Formula & Space group & System & Functional & Remark & Result \\
\hline
amorphous In-Ga oxide (In:Ga = 1:2) & - & In atom (bonded to 7 O; to 6 O without the defect; 2.65 Å from the defect) at interstitial H (charge +1; as a hydroxyl; nearest metals Ga at 2.3 Å, In at 2.7 Å, Ga at 3.1 Å, In at 3.3 Å and Ga at 3.3 Å) & DFT (r2SCAN) & not checked against measurements; a learned potential made the glass; without the cell's charged background, about 0.2 eV higher per unit of positive charge; with the core hole its sign may differ & In 1s binding energy shift without final-state effects, relative to the In average in the defect-free film 0.28 eV; ΔE$_{B}$(In 1s, initial state) with respect to the same site in the defect-free cell 0.17 eV \\
gaseous GeH2(CF3) & - & name: dihydrido(trifluoromethyl)germanium & G0W0@ωB97X-D3(BJ)//ωB97X-D3(BJ) & not checked against measurements & ionisation energy of occupied level 1, counted from the highest, degenerate levels grouped 9.5 eV; ionisation energy of occupied level 2, counted from the highest, degenerate levels grouped 12.1 eV; ionisation energy of occupied level 3, counted from the highest, degenerate levels grouped 12.4 eV; ionisation energy of occupied level 4, counted from the highest, degenerate levels grouped 13.0 eV; ionisation energy of occupied level 5, counted from the highest, degenerate levels grouped 13.4 eV; ionisation energy of occupied level 6, counted from the highest, degenerate levels grouped 15.1 eV \\
dititanium nitride (Ti$_{2}$N) & P4$_{2}$/mnm, tetragonal & vacancy-assisted Nb migration, Ti sublattice, paired with V_Ti, rich limits at the elemental references or the onset of spontaneous vacancy formation, other compounds not considered & PBEsol on r2SCAN geometries & the same calculation in r2SCAN missed its lab check; diffusion in real samples may be far faster & Q with thermal equilibrium vacancies (Ti-rich limit) 6.76 eV; Q with thermal equilibrium vacancies (N-rich limit) 4.55 eV \\
ScAl & Pm-3m & Cu migration by the vacancy mechanism, on Sc's site, paired with a vacancy of Sc & PBEsol on r2SCAN geometries & not checked against measurements; the whole cell distorts, so it may depend on the cell's size; an upper bound; activation energies built on it missed their lab check & E$_{m}$ (3D) 1.73 eV; highest saddle-point energy for solute jumps, relative to the most stable solute–vacancy pair 1.10 eV \\
amorphous HfO2 with 6.7 OH per nm², then modified (OH replaced by F: 3.3 per nm²) & - & recoil ejection of HfF2 from the surface, kick along the outward normal to the group HfF2 as a whole with ligands that it shared with its neighbours, which has 4 Hf-O and 1 F-Hf bonds to the surface and whose Hf lies 1.91 Å below the highest atom, 1.19 nm² cell at 0 K, one trajectory after a recoil of 13.9 eV, the departing fragment being the kicked atoms with any ligands that hung on them, less any that have broken away & r2SCAN molecular dynamics & may be off, as the trajectory didn't conserve energy well; a learned potential made the glass & kinetic energy of the departing fragment along the surface normal at t = 14.8 fs 12.21 eV; kinetic energy of the departing fragment along the surface normal at t = 31.3 fs 9.13 eV; kinetic energy of the departing fragment along the surface normal at t = 50.8 fs 6.06 eV; kinetic energy of the departing fragment along the surface normal at t = 74.8 fs 3.38 eV; kinetic energy of the departing fragment along the surface normal at t = 110.8 fs 1.32 eV; kinetic energy of the departing fragment along the surface normal at t = 175.3 fs 0.49 eV \\
low quartz (silica) & - & Cd atom occupying a Si lattice site, charge -1, spin 1/2, about C1 symmetry, nucleus: Si with 4 O at 1.57 to 1.64 Å, 4.13 Å from the atom with the most spin & hybrid DFT (HSE06) & the isotropic part lacks core polarization & smallest-magnitude principal value of the ²⁹Si hyperfine tensor 0.37 MHz; middle principal silicon-29 HFC value by magnitude 1.08 MHz; largest-magnitude principal component of A(²⁹Si) 1.38 MHz \\
zinc oxide (ZnO) & - & Ir atom occupying a Zn lattice site, charge +1, spin 1, about Cs symmetry, nucleus: O with 3 Zn at 1.96 to 2.04 Å and 1 Ir at 2.01 Å, 2.01 Å from the atom with the most spin, mean of 2 alike & r2SCAN on HSE06 geometries & - & spin density integrated over the atom's Voronoi cell 0.150 electrons \\
HZO (HfZrO$_{4}$) & Pc, monoclinic & Al atom occupying a Zr lattice site next to the H interstitial, spin-polarized, total moment 1 μB at charge state -1 and 0 μB at charge state -2, not the lowest-energy structure but a metastable one at charge state -1 & DD-r2SCAN & one charge is never the lowest (negative U); such barriers missed their lab check, and real ones can be far lower & ΔE$_{b}$ for electron capture, q = -1 (classical, from potential energy curves along the configuration coordinate) 0.13 eV; nonradiative electron capture barrier in the Marcus approximation, charge state -1 before capture 0.17 eV \\
thermally activated ALD of Rh on rhodium (211) with a Rh(hexafluoroacetylacetonato)(CO)$_{2}$ half-cycle followed by the H$_{2}$O half-cycle & - & doses: 10 Pa for 2 s then 100 Pa for 10 s, with 5 s purges, hfac: hexafluoroacetylacetonate & a mean-field microkinetic model on optB88-vdW//rev-vdW-DF2 (worse than guessing on published processes) & this model missed its lab check; every site acts as a step edge in the model; the precursor already loosens a ligand as it lands; the model has no sink for the precursor's carbon, so any that stays limits growth; self-limited growth & net Rh loading per cycle at T = 200 °C 3.7 atoms/nm²; net Rh loading per cycle at T = 300 °C 2.6 atoms/nm²; net Rh loading per cycle at T = 400 °C 2.4 atoms/nm² \\
regular Al-O bond near the interface of an amorphous Al$_{2}$O$_{3}$ film on SnO(001) & - & 0.4 Å into the amorphous Al2O3 from interface 1, total charge 0, reaction: Al-O + HF → Al-F + H-O & RPBE & one path at one site in one model; the bonds that change differ from those named; an end point may not be fully relaxed; may include a change elsewhere in the stack; not checked against measurements & formation energy of the final state from the neutral site and gas-phase HF 0.50 eV \\
amorphous In-Zn oxide (In:Zn = 1:1) & - & O atom (bonded to 4 In; 3.83 Å from the defect) at interstitial H (charge +1; as a hydroxyl; nearest metals Zn at 2.5 Å, Zn at 2.5 Å, In at 2.7 Å, In at 3.0 Å and In at 3.0 Å) & HSE06 on r2SCAN geometries & such values missed their lab check; a learned potential made the glass & ¹⁷O NMR quadrupolar coupling parameter C_Q 2.70 MHz \\
Ag in place of one Ti atom 2.2 Å below the TiN(100) surface & - & - & r2SCAN+rVV10 on rescaled rev-vdW-DF2 geometries & the same calculation in rev-vdW-DF2 missed its lab check on pure metals; run without spin, though it may be magnetic & substitutional energy of Ag at the Ti site (μ_Ag and μ_Ti from the pure solids) 6.45 eV; E$_{seg}$ (vs. equivalent site 4.2 Å deep, negative when this site is preferred) -0.35 eV \\
reaction C2H2* → 2 CH* on Al-terminated θ-CuAl2(001) precovered with 5.5 N per nm² & - & 1.46 nm² surface supercell & r2SCAN+rVV10//rev-vdW-DF2 & the same calculation in rev-vdW-DF2 missed its lab check on clean surfaces' barriers; the surface itself rearranges; the layer rearranges into a higher form than its reference, and a lower one may exist; an adsorbed state may be short-lived; the barrier may be too high, as the path starts above the reactants' lowest state & forward activation barrier from the adsorbed reactant 1.01 eV \\
Ta$_{2}$AlC & P6$_{3}$/mmc, hexagonal & La atom occupying a Ta lattice site & PBEsol on r2SCAN geometries & not checked against measurements & La impurity formation energy, referenced to bulk La and bulk Ta 3.20 eV \\
reaction of MoI$_{4}$ with Si$_{2}$H$_{6}$ to form Mo(SiH$_{3}$)I$_{3}$ and SiH$_{3}$I in the gas phase & - & - & CCSD(T)//ωB97X-D3(BJ) & not checked against measurements & Δ$_{r}$H(298 K) 23.1 kJ mol⁻¹ \\
Pt growth on Pt(111) by thermal ALD, half-cycle A: PtF$_{6}$, half-cycle B: B$_{2}$H$_{6}$ & - & doses: 10 Pa for 2 s then 100 Pa for 10 s, with 5 s purges & a mean-field microkinetic model on rev-vdW-DF2 (worse than guessing on published processes) & this model missed its lab check; depends on steps whose barriers are unknown; whether it grows is reversed if a metal atom can join or leave the film with one halogen; saturation is unsure, as dense layers rebuild the surface; no growth of Pt; that may be false, as this functional puts deposition too far uphill; a gap in growth may be false, as a full layer can jam in the model & net Pt loading per cycle at T = 200 °C 0.045 atoms/nm² \\
the gas-phase insertion CoCl2 + SiF2 → Co(SiClF2)Cl & - & - & CCSD(T)//ωB97X-D3(BJ) & the same calculation in ωB97M-V missed its lab check on transition metals' reaction enthalpies; a ground state's spin is unsure & Δ$_{r}$H(298 K) -87.3 kJ mol⁻¹ \\
amorphous In-Ga-Zn oxide (In:Ga:Zn = 2:3:1) & - & O atom (bonded to 3 Ga at 1.83 to 1.96 Å), defect-free, quenched sample 3 & HSE06 on r2SCAN geometries & such values missed their lab check; a learned potential made the glass & ¹⁷O NMR quadrupolar coupling parameter C_Q 4.34 MHz \\
a 6-atom Nb cluster on Ag(111) & - & lowest heaped or upright form & r2SCAN+rVV10 & - & r$_{min}$(Nb-Nb) within the cluster 2.42 angstrom; minimum distance to surface Ag atoms 2.68 angstrom; cluster charge by Bader (QTAIM) partitioning 1.67 e; net spin magnetization of the cluster by Hirshfeld partitioning 2.3 Bohr magnetons; adhesion energy relative to the free cluster frozen in its supported geometry (positive = bound) 8.85 eV \\
V_Ga near the SiO$_{2}$/(1-100)-oriented GaN interface & - & at a depth of 0.6 Å in the GaN from interface 2, with 3 N + 1 O as nearest neighbors & HISS & one site in one model; includes a wider rearrangement of the stack; the carrier is trapped on other atoms nearby; not converged with the cell's size; the same calculation in HSE06 missed its lab check & spacing of the (q/q−1) and (q+1/q) charge transition levels, U_eff = ε(q/q−1) − ε(q+1/q), at q = +2 -0.38 eV; spacing of the (q/q−1) and (q+1/q) charge transition levels, U_eff = ε(q/q−1) − ε(q+1/q), at q = +1 1.51 eV; spacing of the (q/q−1) and (q+1/q) charge transition levels, U_eff = ε(q/q−1) − ε(q+1/q), at q = 0 1.34 eV \\
one H atom on free-standing monolayer 1H-MoS2 with one S vacancy in the upper face & - & where it lands from above & RPBE-D3(0) on r2SCAN+rVV10 geometries & - & net spin magnetisation 1 Bohr magnetons \\
gas-phase abstraction Ti(CH3CH(CH3)O)4 + H → Ti(CH3CH(CH2)O)(CH3CH(CH3)O)3 + H2 & - & - & ωB97X-D3(BJ) & - & change in entropy from reactants to products at 298 K and 1 bar 24.7 J/(mol K); ZPE correction to ΔH$_{rxn}$ -12.6 kJ mol⁻¹ \\
the reaction Ti(CH3)2Cp2* + H* → Ti(CH3)Cp2* + CH4* on Si/Ti-terminated C54-TiSi2(131) (axes a < b < c) & - & - & optB88-vdW//rev-vdW-DF2 & the same calculation in rev-vdW-DF2 missed its lab check; only an estimate, as no saddle converged & reaction barrier referenced to the separately adsorbed reactants 1.05 eV \\
luzonite Ga3AlAs4 & P-43m & interstitial Mn, an ordered alloy & hybrid DFT (HSE06) & a lower state may be missing; less sure for a partly filled d or f shell; this method missed its lab check & ε(2+/+) − E$_{v}$ 1.25 eV; E$_{c}$ − ε(2+/+) 0.43 eV \\